First-principles data

| compound | symmetry | case | theory | remark | ionisation energy [eV] |
|---|---|---|---|---|---|
| USbAsO6 | Cm | 2D sheet, 1 monolayer | HSE06+D3(BJ) | doubtful | 6.97 |
| AuBiO2 | - | (001)-oriented film, thickness ≈ 12 Å, indices referred to the ordered cell | PBEsol | - | 4.77 |
| HfZrSnSe6 | R3 | 2D sheet, 1 monolayer | HSE06+D3 | - | 6.41 |
| Cu2SnCl6 | R-3 | 2D sheet, N = 2 layers | MGGAC | doubtful: the run may have ended in a false, metastable or unconverged electronic or spin state | 5.98 |